First-principles data

We ran WC on the (10-10) surface of BaZrNb2O8 (space group P-3m1) (5.1 Å film) and found that its electron affinity (EA) is 4.8 eV.